DFT results

r2SCAN gives CoNiSi₄ (P4/mmm) a DOS near EF (about ±0.2 eV) of 0.167 states/eV per atom.

MACE-MPA-0 (machine-learned potential) predicts that anti-Ruddlesden–Popper As₂Ca₄O (I4/mmm) (uniaxial [001] strain of -1%) has a wavenumber of the lowest-lying optical phonon at the Brillouin zone centre (negative if imaginary) of 85.96 cm⁻¹.

r2SCAN gives O₂PbZn (P4mm) (remark: doubtful: it includes the strain energy of another functional's geometry) a heat of formation of -1.2 eV/atom.

r2SCAN gives InBSb2 (R3m) (at 4.5 GPa) a calculated band gap Eg of 0.0 eV.